r²SCAN predicts that an O atom (bonded to 1 In, 1 Ga and 1 Zn; 3.11 Å from the defect) at an O vacancy holding one H (charge +1; as H on metal; the missing O was bonded to 3 In and 1 Zn; nearest metals Zn at 1.8 Å, In at 2.2 Å, In at 2.3 Å, In at 2.5 Å and Zn at 3.0 Å) in am-InGaZnO4 (remark: such values missed their lab check; a learned potential made the glass) has a C_Q(¹⁷O) of 3.95 MHz and a quadrupole asymmetry parameter η of 0.81.
r²SCAN on r²SCAN+rVV10 geometries predicts that an O atom (in O3; bonded to O, and to C of the surface; accepting an H bond from O) of reacted O3 (turned into CH3O3 (with CH3 from the slab, on Si)) on α-cristobalite SiO2(101) surface with 2.4 OSi(CH3)3 and 2.4 OH groups per nm² (0.61 nm⁻² coverage) (remark: one of several forms of this termination; other products may be lower; less sure, as electrons probably drifted into a level that the hole pulls down) has a Bader charge of O with the core hole (hole charge included) of -0.32 e and a core-hole-induced increase in the adsorbate's Bader electron count (overestimates CT) of 0.36.